First-principles data

A Pt atom occupying a Li lattice site (Pt_Li) in ferroelectric lithium niobate was studied in r²SCAN, where its Q_Bader(Pt), q = +5 equals 1.95 e, its Q_Bader(Pt), q = +4 equals 1.81 e, its Q_Bader(Pt), q = +3 equals 1.63 e, its Q_Bader(Pt), q = +1 equals 0.94 e, its Q_Bader(Pt), q = -1 equals 0.21 e and its Q_Bader(Pt), q = -2 equals 0.20 e.

Within r²SCAN, Pt at an interstitial site (Pt_i) in FeSi-type ruthenium monosilicide (space group P213) is found to have a Q_Bader(Pt), q = +1 of -2.17 e, a Q_Bader(Pt), q = -1 of -2.26 e and a Q_Bader(Pt), q = -2 of -2.33 e.

Pt at an interstitial site (Pt_i) in ceria (cerium dioxide) (space group Fm-3m) was studied in r²SCAN, where its Q_Bader(Pt), q = +6 equals 1.64 e, its Q_Bader(Pt), q = +4 equals 1.39 e and its Q_Bader(Pt), q = +2 equals 0.89 e.